First-principles data

| crystal | space group | case | method | remark | result |
|---|---|---|---|---|---|
| ZrAl3 | I4/mmm, no. 139 | (O_{i}–Vac_{Al}) defect complex, Al vacancy on the 4d site, D0_23 structure | r2SCAN meta-GGA | - | ΔV_rel, 200-site supercell 5.7 Å3; minimum interatomic distance between the defect atom and Al 1.90 angstrom; O defect to vacant-site-center distance 2.24 angstrom; QTAIM charge of the O defect atom -1.86 e |
| Pt_3 cluster on the hydroxylated (-111) surface of monoclinic HfO2 with 2.3 nm⁻² terminal OH and 2.3 nm⁻² bridging OH | - | most stable cluster geometry obtained, surface reaction not included | rev-vdW-DF2 | the same calculation in r2SCAN+rVV10 missed its lab check | energy gain per atom on clustering of isolated adatoms (positive if clustering is favorable) 0.21 eV; formation energy per metal atom (reference: bulk metal) 1.94 eV |